First-principles data

With MACE-MPA-0 (machine-learned potential), we obtain for a rhombohedral lithium ruthenium oxide LiRuO3(11-20) slab [R3c] (10.0 Å film) a surface energy γ of 0.91 J/m².
Calculations on trigonal Ba2SH2 [P-3m1] with LDA (remark: doubtful: it includes the strain energy of another functional's geometry) yield an enthalpy of formation of -1.23 eV/atom.
Calculations on neutral antisite Te on the I sublattice in a sheet of CoTeI (36-atom cell) with WC (remark: doubtful) yield an E_vac − EF of 4.89 eV.
With r2SCAN, we obtain for a neutral Li interstitial in NaLaTi2O6 [Pmn21] (40-atom cell) (remark: doubtful) a net μ_spin per cell of 0.403 μB and a largest atomic spin magnetic moment of 0.054 μB.
Calculations on a monoclinic Al3BNP3(010) slab [Cm] (8.7 Å film) with LDA (remark: doubtful: it includes the strain energy of another functional's geometry) yield a surface energy γ of 0.70 J/m².
Calculations on a substitutional Na impurity at the Ta site in A15 Ta3Au (1 in 24) with HSE06 yield a DOS near EF (about ±0.4 eV) of 0.758 states/eV per atom.
With PBEsol, we obtain for a trigonal Co-Ni-Cu compound CoNi4Cu3(11-20) slab [P3m1] (4.9 Å film) a surface energy γ of 2.45 J/m².
With EAM (force field), we obtain for a cubic ordered W0.5Mo0.5(111) slab [Fd-3m] (14.5 Å film) a surface energy γ of 3.31 J/m².
Calculations on a tetragonal copper indium aluminum telluride Cu2InAlTe4(100) slab [I-4] (9.1 Å film) with PBEsol+D3(BJ) (remark: doubtful: it includes the strain energy of another functional's geometry) yield a surface energy γ of 0.90 J/m².
With SG4, we obtain for a neutral C vacancy (site 3 of 5) in rhombohedral titanium zirconium molybdenum carbide Ti2Zr2MoC5 [R3m] (40-atom cell) a DOS near EF (about ±0.4 eV) of 0.293 states/eV per atom.
Calculations on hexagonal manganese cobalt tungsten germanide Mn6Co6WGe5 [P-62m] (middle pair) with BEEF-vdW (remark: doubtful: it includes the strain energy of another functional's geometry) yield an E(pair) − E(isolated defects) of -0.032 eV.
Calculations on an orthorhombic ordered Ge2.5Si1.5C(010) slab [Imm2] (3.6 Å film) with PET-OMAD-S (machine-learned potential) yield a surface energy γ of 0.82 J/m².
Calculations on the neutral H interstitial in monoclinic calcium lanthanum nitride CaLaN4 [C2] (24-atom cell, from the pure elements) with r2SCAN yield a ΔEf of 0.66 eV.
With vdW-DF3-opt2, we obtain for a tetragonal Ag-In-Sn compound AgIn2Sn2(110) slab [I4mm] (11.5 Å film) (remark: doubtful: it includes the strain energy of another functional's geometry) a surface energy γ of 0.53 J/m².
With r2SCAN, we obtain for Sb substituting for Hf in SrHfO3 [R-3c] (1 in 6) a net μ_spin per cell of 1 μB and a largest atomic spin magnetic moment of 0.225 μB.
Calculations on a monoclinic lithium gold phosphide LiAuP2(010) slab [C2/m] (4.8 Å film) with HSEsol yield a calculated band gap of 1.84 eV.